First-principles data

| Compound | Symmetry | Functional | Result |
|---|---|---|---|
| Ti4NiSi | P4/mcc | r2SCAN meta-GGA | ρ × λ (worst axis) 25.7 ×10⁻¹⁶ Ω m² |
| C36 Laves phase TaCo2 | - | r2SCAN meta-GGA | ρ × λ (worst axis) 16.6 ×10⁻¹⁶ Ω m²; spin polarization P of the electric current 25 % |
| MoFe2Ni | I-4m2 | r2SCAN meta-GGA | ρ × λ (worst axis) 17.6 ×10⁻¹⁶ Ω m²; spin polarization P of the electric current -20 % |
| Sr2Au3Al6 | P-62m | r2SCAN meta-GGA | ρ × λ (worst axis) 31.8 ×10⁻¹⁶ Ω m² |
| ZrNbO4 | I41md | r2SCAN meta-GGA | ρ × λ (worst axis) 47.2 ×10⁻¹⁶ Ω m²; spin polarization P of the electric current 100 % |
| Ca2PdGa12 | P4/mmm | r2SCAN meta-GGA | ρ × λ (worst axis) 76.0 ×10⁻¹⁶ Ω m² |
| Er2Re3Si5 | P4/mnc | r2SCAN meta-GGA | ρ × λ (worst axis) 74.4 ×10⁻¹⁶ Ω m² |
| Ca3Cu8Ga3 | C2/m | r2SCAN meta-GGA | ρ × λ (worst axis) 19.2 ×10⁻¹⁶ Ω m² |